Simulation summary

According to r2SCAN, CaPr2 (space group P63/mmc, no. 194) (remark: 4f moments left out) has a net magnetization of 0.05 Bohr magnetons per atom.
At the Boltzmann equation in r²SCAN level, anatase TiO2 (space group I41/amd, no. 141) shows a wave-like tunneling fraction of the lattice thermal conductivity at room temperature calculated with r2SCAN of 6.38 %, a ratio of maximum to minimum directional lattice thermal conductivity at room temperature from the Boltzmann transport equation with the r2SCAN functional of 2.06, a r2SCAN BTE phonon thermal conductivity κ_ph in the direction of poorest heat conduction at room temperature of 5.79 W m⁻¹ K⁻¹, a mean relative phonon linewidth at room temperature (r2SCAN) of 3.9 % and a κ_l,avg (300 K, phonon BTE, r2SCAN) of 9.88 W m⁻¹ K⁻¹. In the lab, TiO2 (anatase, I41/amd) shows a thermal conductivity of 5.7 W/(m K) (300 nm polycrystalline sputtered film, through-thickness, electrical conductivity below 3 S/m, pulsed light heating thermoreflectance).
At the r²SCAN+rVV10 level, W2O3I4 (space group C2/m, no. 12) (remark: the magnetic order is undecided) shows a maximum on-site magnetic moment of 0.07 μB, a volume magnetization μ_0M of 0.02 T and a magnitude of the spin polarization at the Fermi level of 65 %.
At the r2SCAN level, a (10-14)-oriented surface of CaGdPd2As2 (space group P63/mmc, no. 194) shows a surface energy of 0.97 J m⁻².
At the G0W0 from r²SCAN level, Ba2IrAu (space group P-3m1, no. 164) shows a hot-electron lifetime at 2 eV (G0W0) of 4.5 fs, an inelastic mean free path (IMFP) of 2 eV electrons from G₀W₀ of 1.4 nm, an inelastic mean free path (IMFP) of 5 eV electrons from G₀W₀ of 0.7 nm, a hot-hole lifetime at 2 eV (G0W0) of 4.3 fs and a hot-hole inelastic mean free path λ_h at 2 eV from one-shot GW of 0.7 nm.
According to G0W0 from r²SCAN (with r²SCAN's spin-orbit coupling added), LuBi3O6 (space group R-3) has a calculated lowest direct G₀W₀ quasiparticle gap including SOC of 3.72 eV and a smallest vertical gap minus band gap by single-shot GW including spin-orbit effects of 0.00 eV.
At the r2SCAN level, AgCuZnSnTe4 (space group I-4, no. 82) shows a formation energy per atom of -0.26 eV per atom.
According to r²SCAN+U, BaZnV2O7 (space group P21/c, no. 14) has a formation energy per atom of -2.55 eV per atom.